hexagonal HoPtIn (space group No. 189) by r²SCAN -> wavelength at the reflectance minimum 700 nm, reflectance at the dip 44 %
monoclinic Sc₄RhPt₅ (space group No. 12) by r²SCAN -> density of electronic states at ε_F 0.38 per eV per atom
monoclinic Sn₄PTe₂Se (space group No. 10) by r2SCAN+rVV10 -> number of electrons in occupied 5s states per Sn atom 1.8, occupied Sn 5s band centre relative to E_F -6.24 eV, number of electrons in occupied 5p states per Sn atom 2.0, number of electrons in occupied 3p states per P atom 3.7, occupied P 3p band centre relative to E_F -3.10 eV, number of electrons in occupied 5s states per Te atom 1.8
monoclinic V₄Mn₂Al₃C₃ (space group No. 15) by r²SCAN -> formation energy per atom -0.45 eV/atom
tetragonal Ca₂Au₅Si (space group No. 107) by r²SCAN -> optical reflectivity R at 450 nm 66 %, optical reflectivity R at 550 nm 65 %, optical reflectivity R at 633 nm 64 %, optical reflectivity R at 650 nm 64 %
Ni3P (space group Pnma) by r²SCAN -> shortest Ni–P distance 2.21 Å
tetragonal CaCuCmO₃Cl (space group No. 129) by r2SCAN+U -> number of electrons in occupied 3d states per Cu atom 9.2, DOS-weighted average of E − E_VBM over occupied Cu 3d states -4.36 eV, Cm 6d electron count per atom (filled states) 1.2, occupied Cm 6d band center relative to the VBM -3.48 eV, Cm 5f electron count per atom (filled states) 7.1, occupied Cm 5f band center relative to the VBM -1.05 eV
orthorhombic Y₃GeC (space group No. 63) by r²SCAN -> germanium electric field gradient (V_zz) 6.08 ×10²¹ V/m², (V_xx − V_yy)/V_zz at the Ge site 0.10, size of the Ge NMR quadrupolar coupling C_Q 28.8 MHz, highest NQR transition frequency for Ge 4.80 MHz, carbon electric field gradient (V_zz) -0.14 ×10²¹ V/m², (V_xx − V_yy)/V_zz at the C site 0.87
Y2PdPt4Ga3 (space group P-4m2) by r²SCAN -> imaginary part of the dielectric constant due to interband transitions at 3 eV 10, imaginary part of the dielectric constant due to interband transitions at 5 eV 7.7
rhombohedral RbCrF₆ (space group No. 148) by r2SCAN+U shifted to the HSE06 gap -> direct optical absorption onset E_onset at 1 μm⁻¹ 2.94 eV, calculated absorption onset energy minus bandgap 0.11 eV, direct optical absorption onset E_onset at 10 μm⁻¹ 4.52 eV, direct absorption coefficient at 589 nm 0.00 per μm, ideal solar conversion efficiency of a 0.5 micron thick PV cell without phonon-assisted absorption 2.6 %
hexagonal La₃CuAg₂In₃ (space group No. 189) by r²SCAN -> hyperbolic bandwidth 0.00 eV, interband ε_2 averaged over 800–2500 nm 39
monoclinic CoAu₂Sn₆ (space group No. 14) by r²SCAN -> net spin moment 0.00 μB per atom
tetragonal CoPd₉Cu₂ (space group No. 123) by r²SCAN -> number of electrons in occupied 3d states per Co atom 7.5, occupied Co 3d band centre relative to E_F -2.91 eV, number of electrons in occupied 4d states per Pd atom 9.3, occupied Pd 4d band centre relative to E_F -2.74 eV, number of electrons in occupied 3d states per Cu atom 9.8, occupied Cu 3d band centre relative to E_F -2.10 eV
tetragonal Cr₄Al₃ (space group No. 139) by r²SCAN -> maximum spin moment within an atomic sphere 2.37 μB
monoclinic Mg₂AuGa (space group No. 11) by r²SCAN -> partial DOS of Au 5d states at E_F per eV and Au atom 0.065, partial DOS of Ga 4s states at E_F per eV and Ga atom 0.051, partial DOS of Ga 4p states at E_F per eV and Ga atom 0.66
orthorhombic LaCuAl (space group No. 62) by r²SCAN -> ρλ along the worst axis 29.1 ×10⁻¹⁶ Ω m²